1. Sr2Pt5Ag5 [Pmmm]: r2SCAN meta-GGA R at λ = 450 nm 54 %, R at λ = 550 nm 57 %, R at λ = 633 nm 60 %, R at λ = 650 nm 60 %
2. orthorhombic CaRh<sub>5</sub>P<sub>2</sub> [Immm]: r2SCAN meta-GGA R at λ = 450 nm 55 %, R at λ = 550 nm 55 %, R at λ = 633 nm 59 %, R at λ = 650 nm 60 %